## Hf2Mn3Fe, (10-10) film, about 12 Å thick (on the ordered crystal's own axes)
PBEsol results
work function: 3.89 eV

## Ga8 S3 Se1 Te4 in Pm, monoclinic, neutral Ga monovacancy (V_Ga) (site 7 of 8), 32-atom cell, from the pure elements
r²SCAN+D4+SOC results
remark: doubtful: it includes the strain energy of another functional's geometry
defect formation energy: 2.03 eV

## Ni2 Se1 Te2 in P-1, triclinic, (100) slab, 10.9 Å film
HSE06 results
remark: doubtful: it includes the strain energy of another functional's geometry
surface energy: 0.16 J/m2

## Au13 Cu3 in Amm2, orthorhombic, neutral Au monovacancy (V_Au) (site 2 of 7), 32-atom cell, Au-rich
r²SCAN+SOC results
remark: doubtful: it includes the strain energy of another functional's geometry
defect formation energy: 0.54 eV

## F12 Mo2 Nb1 V1 in I4/mmm, tetragonal
PBEsol results
remark: not the ground state
calculated band gap: 0.00 eV

## KCd2Zn2As3 in R-3m, (11-20) surface, 8.4 Å film
r2SCAN results
surface energy: 0.47 J/m2

## Au2 Co3 Ta2 in R-3m, rhombohedral
PBEsol results
elastic constant C33: 297.1 GPa
elastic constant C44: 57.58 GPa
Poisson's ratio (Hill average): 0.368
longitudinal speed of sound in a polycrystal: 4.309 km/s
transverse speed of sound in a polycrystal: 1.966 km/s
elastic Debye temperature: 270.3 K

## Fe5Al2 in R-3m, (0001) surface, 11.6 Å film
HSEsol results
density of states within about 0.2 eV of the Fermi level: 0.357 states/eV per atom
spin polarisation near the Fermi level: -44.48 %
largest spin moment on one atom: 2.995 μB

## Ag1 C1 F3 O3 S1 in R-3, rhombohedral, freestanding sheet, 2 layers
PBEsol+D3(BJ) results
electron affinity: 3.49 eV

## Al1 As2 In2 P1 in Pm, monoclinic
TPSSh results
median energy of the optical transitions: 4.625 eV

## B1 tantalum monocarbide, substitutional Ru on the Ta site (Ru_Ta), 1 in 16
PBEsol results
remark: doubtful
substitution energy: 3.60 eV

## Zn8S3Se4Te in Pm
PBEsol+D3(BJ) results
calculated widest gap near the Fermi level: 1.002 eV
calculated gap between filled and empty levels: 1.002 eV

## P4 Si1 Sn1 Zn2 in C2, monoclinic
r2SCAN results
hole mass (harmonic mean over directions): 0.258 m_e
energy of mixing from ZnSnP2 and ZnSiP2 in the I-42d structure: 8.922 meV/atom

## CaAg2GeSi in I4mm, (100) surface, 6.4 Å film
r2SCAN results
work function: 4.00 eV

## D0c Pt3Al, substitutional Ge on the Pt site (Ge_Pt) (site 1 of 2), 1 in 24
r2SCAN results
density of states within about 0.4 eV of the Fermi level: 0.444 states/eV per atom

## Bi1 Si1 Te3 in P-31m, trigonal
SevenNet-0+D3(BJ) (machine-learned potential) results
lowest optical phonon at the zone centre (negative if imaginary): 26.91 cm⁻¹

## Ga4 Si1 Sr2 Zn3 in P-4m2, tetragonal
BEEF-vdW results
density of states within about 0.4 eV of the Fermi level: 0.339 states/eV per atom

## Au1 Cu3 Li16 in I4/m, tetragonal
MACE-MPA-0 (machine-learned potential) results
shear modulus (Hill average): 9.02 GPa
Young's modulus (Hill average): 23.98 GPa
elastic constant C11: 36.42 GPa
elastic constant C12: 11.09 GPa
elastic constant C13: 21.24 GPa
elastic constant C33: 31.85 GPa

## C5 Ge2 Si5 Sn2 in R3m, rhombohedral
r²SCAN+SOC results
density of states within about 0.4 eV of the Fermi level: 0.122 states/eV per atom

## Ag2 W5 in C2/m, monoclinic, (100) slab, 9.2 Å film
PBEsol results
density of states within about 0.2 eV of the Fermi level: 0.659 states/eV per atom

## Fe1 Zn1 in P4/mmm, tetragonal, (110) slab, 7.1 Å film
r2SCAN results
net moment: 1.31 μB/atom

## Au2 Cu1 Sc3 in P4/mmm, tetragonal, (110) slab, 9.4 Å film
r²SCAN+SOC results
remark: doubtful: it includes the strain energy of another functional's geometry
surface energy: 1.28 J/m2

## Fe5Co6Si in Immm, (001) surface, 11.8 Å film
PBEsol results
calculated band gap: 0.00 eV

## Cl5 Cs1 Ni1 Rb1 in Imm2, orthorhombic
mBJ results
largest spin moment on one atom: 1.137 μB

## N2 Ti1 V2 W1 in Imm2, orthorhombic, (100) slab, 5.9 Å film
HSE06 results
remark: doubtful: it includes the strain energy of another functional's geometry
surface energy: 2.19 J/m2

## Al1 Ni4, film, in (001) orientation,, about 7 Å thick
r2SCAN results
remark: doubtful: a missing or small moment may come from starting with too little spin, or none
work function: 4.82 eV

## C1 Fe2 Si2 Tb2 in C2/m, monoclinic
HISS results
calculated band gap: 0.00 eV

## In2AlSb3 in Cm, Mg substituting for In, 1 in 10
HSE06 results
calculated widest gap near the Fermi level: 0.883 eV
calculated gap between filled and empty levels: 0.000 eV

## Al2 Cu1 Y1 Zn1 in I4mm, tetragonal, neutral Al-on-Y antisite defect (Al_Y), 25-atom cell
TM results
remark: doubtful: the average over energy may be far from the value at the Fermi level itself, and can even change the other way
density of states within about 0.4 eV of the Fermi level: 0.370 states/eV per atom

## B2 Ba1 Be2 F2 O6 Zn1 in P-3, trigonal, substitutional N on the O site (N_O), 16.7% N
HSE06 results
calculated widest gap near the Fermi level: 2.967 eV
calculated gap between filled and empty levels: 2.967 eV
net spin moment of the cell: 1 μB
largest spin moment on one atom: 0.513 μB

## Cd5HgSeTe5 in P3m1, neutral Cd vacancy (site 5 of 5), 36-atom cell
LDA results
remark: doubtful
net spin moment of the cell: 0.009 μB
largest spin moment on one atom: 0.001 μB

## InSbTe3 in Pnma, sheet, 4 layers
HISS results
mean electron mass: 0.29 m_e